Computed values

When a neutral missing indium atom (v_In) in TlSe-type In0.5Ga0.5Te (In-rich chemical potentials) is calculated with r2SCAN+rVV10 (remark: Another defect let the crystal relax to a form that is 18 meV per atom lower, so the crystal is unstable at 0 K, and these numbers are for the undistorted form), the formation energy is 0.2 eV.

We ran r2SCAN meta-GGA on a neutral O vacancy in Lu2Sn2O7 in Fd-3m (site 48f at 0.41 0.12 0.12, O-rich) and found that its formation energy is 3.9 eV.

When a neutral missing oxygen atom (v_O) in η-Ni2OTi4 (O-rich chemical potentials) is calculated with r2SCAN meta-GGA, the formation energy is 6.3 eV.

We ran r2SCAN meta-GGA on a neutral missing sulfur atom (v_S) in P2S8Zn3 in P-4n2 (8i site at (0.03, 0.24, 0.37), S-rich conditions) and found that its formation energy is 1.5 eV.